crystal  space group  functional  calculated E_g (direct) [eV]
AgGaCl5  P-1  r2SCAN+rVV10  0.66